1. amorphous InGaZnO₄ (a-InGaZnO₄), In atom (neighbours O at 2.05, 2.12, 2.16, 2.29 and 2.44 Å; nearest metal Ga at 2.98 Å; 2.03 Å from the defect) with the most spin in its sphere at an O vacancy (charge +1; the missing O was bonded to 2 In and 2 Ga; nearest metals In at 2.0 Å, Ga at 2.1 Å, Ga at 2.3 Å, In at 2.6 Å and Zn at 2.9 Å): HSE06 on r²SCAN geometries (remark: not checked against measurements; a learned potential made the glass; it may ionize in a larger cell; this method's Ga and In couplings were 30 to 70% too small in two measured radicals; the isotropic part lacks core polarization; this form is never the stable one in HSE06) Fermi contact term for ¹¹⁵In 1997 MHz, smallest-magnitude principal value of the ¹¹⁵In hyperfine tensor 1939 MHz, intermediate-magnitude principal value of the ¹¹⁵In hyperfine tensor 1941 MHz, principal value of A(¹¹⁵In) with the largest magnitude 2110 MHz
2. amorphous indium zinc oxide with an atomic In:Zn ratio of 1:1, In atom (neighbours O at 2.06, 2.08, 2.15, 2.31 and 2.35 Å; nearest metal Zn at 2.94 Å; 5.23 Å from the defect) at an O vacancy (charge +1; the missing O was bonded to 2 In and 3 Zn; nearest metals Zn at 1.9 Å, In at 2.2 Å, Zn at 2.4 Å, Zn at 2.6 Å and In at 2.6 Å): r2SCAN (remark: not checked against measurements; a learned potential made the glass; it may ionize in a larger cell; this method's Ga and In couplings were 30 to 70% too small in two measured radicals; the isotropic part lacks core polarization; this form is never the stable one in HSE06) Fermi contact term for ¹¹⁵In 77.9 MHz, smallest-magnitude principal value of the ¹¹⁵In hyperfine tensor 76.9 MHz, intermediate-magnitude principal value of the ¹¹⁵In hyperfine tensor 77.3 MHz, principal value of A(¹¹⁵In) with the largest magnitude 79.6 MHz